DFT results

Calculations on the gas-phase reaction TeCl2 + H2O → TeCl(OH) + HCl with PBE0-D3(BJ) (remark: not checked against measurements; the saddle lies below the separated products; the barrier from the reactants' complex may be much higher) yield a ΔH‡ (298 K), one step, relative to separated reactants of 43.9 kJ/mol and a single-step activation entropy from isolated reactants at T = 298 K, p = 1 bar of -145 J/(mol K).

Calculations on the gas-phase reaction SiMe3(NMe2) + H2O → SiMe3(OH) + HNMe2 with ωB97M-V//PBE0-D3(BJ) in PySCF (remark: not checked against measurements; the barrier from the reactants' complex may be much higher) yield a ΔH‡ (298 K), one step, relative to separated reactants of 79.3 kJ/mol.

With PBE0-D3(BJ)//ωB97X-D3(BJ), we obtain for the gas-phase silylation SiCl(CH3)3 + Si2H6 → CH3Si(CH3)2SiH3 + SiH3Cl (remark: not checked against measurements) an activation enthalpy ΔH‡ at 298 K for the singlet pathway from isolated reactants of 244.5 kJ/mol.

Calculations on the gas-phase reaction La(Me-amd)3 + H2O → La(OH)(Me-amd)2 + HMe-amd (Me-amd: N,N'-dimethylacetamidinato) with PBE0-D3(BJ) (remark: not checked against measurements; the saddle lies below the separated products; the reactants first form a complex; the barrier from the reactants' complex may be much higher) yield a ΔH‡ (298 K), one step, relative to separated reactants of -67.5 kJ/mol and a single-step activation entropy from isolated reactants at T = 298 K, p = 1 bar of -194 J/(mol K).

Calculations on the gas-phase ligand-exchange reaction SnCl4 + Al(CH3)3 → Sn(CH3)Cl3 + Al(CH3)2Cl with ωB97M-V//ωB97X-D3(BJ) (remark: not checked against measurements) yield an activation enthalpy ΔH‡ at 298 K for the singlet pathway from isolated reactants of -8.8 kJ/mol.

Calculations on the protolytic elimination of CH4 from Si(CH3)4 + HCOOH to form Si(CH3)3(OCHO) in the gas phase with PBE0-D3(BJ)//ωB97X-D3(BJ) (remark: the same calculation in ωB97M-V missed its lab check on activation energies) yield an activation enthalpy ΔH‡ at 298 K for the singlet pathway from isolated reactants of 160.1 kJ/mol.

With CCSD(T)//ωB97X-D3(BJ), we obtain for the protolytic elimination of CH4 from SiCl(CH3)3 + HCOOH to form SiCl(CH3)2(OCHO) in the gas phase (remark: the same calculation in ωB97M-V missed its lab check on activation energies) an activation enthalpy ΔH‡ at 298 K for the singlet pathway from isolated reactants of 157.9 kJ/mol.

Calculations on the silyl-transfer reaction SiH3N(CH3)2 + SiH2Cl2 → CH3N(CH3)SiH2SiHCl2 + H2 in the gas phase with r2SCAN-D4//ωB97X-D3(BJ) (remark: not checked against measurements) yield an activation enthalpy ΔH‡ at 298 K for the singlet pathway from isolated reactants of 189.7 kJ/mol.

Calculations on the gas-phase reaction GaMe2(OiPr) + H2O → GaMe2(OH) + iPrOH with r2SCAN-D4//PBE0-D3(BJ) (remark: not checked against measurements; the saddle lies below the separated products; the reactants first form a complex; the barrier from the reactants' complex may be much higher) yield a ΔH‡ (298 K), one step, relative to separated reactants of -50.2 kJ/mol.

With PBE0-D3(BJ), we obtain for the gas-phase reaction MoOF3 + SiH4 → Mo(O)HF2 + SiH3F (remark: not checked against measurements) a ΔH‡ (298 K), one step, relative to separated reactants of 13.1 kJ/mol and a single-step activation entropy from isolated reactants at T = 298 K, p = 1 bar of -160 J/(mol K).

With ωB97M(2)//PBE0-D3(BJ), we obtain for the gas-phase reaction In(tBu)3 → InH(tBu)2 + Me2C=CH2 (remark: not checked against measurements) a one-step activation enthalpy at 298 K of 151.2 kJ/mol.

With ωB97M(2)//PBE0-D3(BJ), we obtain for the gas-phase reaction Zn(acac)2 + HF → ZnF(acac) + Hacac (acac: acetylacetonato) (remark: not checked against measurements; the saddle lies below the separated products; the barrier from the reactants' complex may be much higher) a ΔH‡ (298 K), one step, relative to separated reactants of 11.6 kJ/mol.

Calculations on the gas-phase reaction Pt(CH3)3Cp → Pt(CH3)2 + cyclo[CH(CH3)CHCHCHCH] with CCSD(T)//PBE0-D3(BJ) (remark: the same calculation in ωB97M-V missed its lab check on main-group barriers) yield a ΔH‡(298 K), single step of 190.2 kJ/mol.

With PBE0-D3(BJ)//ωB97X-D3(BJ), we obtain for the gas-phase oxidative addition Ir(acac)(CO) + CH3CH2I → Ir(C2H5)(acac)I(CO) (acac: acetylacetonate) (remark: the same calculation in ωB97M-V missed its lab check on activation energies; backside and radical paths weren't searched) an activation enthalpy ΔH‡ at 298 K for the singlet pathway from isolated reactants of -63.9 kJ/mol.

With CCSD(T)//PBE0-D3(BJ), we obtain for the gas-phase reaction GaMe2(OEt) → GaMe2(OH) + C2H4 (remark: not checked against measurements) a one-step activation enthalpy at 298 K of 264.5 kJ/mol.

Calculations on the gas-phase reaction ZnMe(OEt) → ZnHMe + MeCHO with ωB97M(2)//PBE0-D3(BJ) (remark: not checked against measurements) yield a one-step activation enthalpy at 298 K of 145.6 kJ/mol.

Calculations on the gas-phase reaction BCl2(NiPr2) → BHCl2 + iPrN=CMe2 with ωB97M-V//PBE0-D3(BJ) in PySCF (remark: not checked against measurements) yield a one-step activation enthalpy at 298 K of 203.7 kJ/mol.

With r2SCAN-D4//PBE0-D3(BJ), we obtain for the gas-phase reaction Ir(acac)3 + H2 → IrH(acac)2 + Hacac (acac: acetylacetonato) (remark: not checked against measurements; oxidative addition wasn't searched) a ΔH‡ (298 K), one step, relative to separated reactants of 173.0 kJ/mol.

Calculations on the gas-phase reaction Si(NEtMe)(OMe)3 → Si(NHMe)(OMe)3 + C2H4 with r2SCAN-D4//PBE0-D3(BJ) (remark: not checked against measurements) yield a one-step activation enthalpy at 298 K of 277.0 kJ/mol.

Calculations on the gas-phase reaction Al(CH3CH(CH3)O)I2 → Al(CH3)I2 + CH3CHO with PBE0-D3(BJ) (remark: the same calculation in ωB97M-V missed its lab check on main-group barriers; the saddle lies below the separated products) yield a ΔH‡(298 K), single step of 140.3 kJ/mol and an entropy of activation at 298 K and 1 bar for a single step of -3 J/(mol K).

With PBE0-D3(BJ), we obtain for the gas-phase reaction SiCl3N(C(CH3)(NCH3))(CH3) → CH3NC(CH3)NCH2 + SiHCl3 (remark: the same calculation in ωB97M-V missed its lab check on main-group barriers) a ΔH‡(298 K), single step of 246.4 kJ/mol and an entropy of activation at 298 K and 1 bar for a single step of -17 J/(mol K).

Calculations on the gas-phase reaction Al(N(CH3)2)2(CH3) → AlH(N(CH3)2)(CH3) + CH3NCH2 with rev-vdW-DF2//PBE0-D3(BJ) (remark: the same calculation in ωB97M-V missed its lab check on main-group barriers; the saddle lies below the separated products) yield a ΔH‡(298 K), single step of 153.0 kJ/mol.

Calculations on the gas-phase ligand exchange RuF5 + SiH2Cl2 → RuHF4 + SiHCl2F with PBE0-D3(BJ)//ωB97X-D3(BJ) (remark: not checked against measurements) yield an enthalpy of activation at 298 K relative to the separated reactants on the quartet path of -51.9 kJ/mol.

With rev-vdW-DF2//PBE0-D3(BJ), we obtain for the gas-phase reaction AlH2(dmap) → AlH(CH3N(CH3)CH2CH(CH2)O) + H2 (dmap: 1-dimethylamino-2-propoxide) (remark: the same calculation in ωB97M-V missed its lab check on main-group barriers) a ΔH‡(298 K), single step of 230.9 kJ/mol.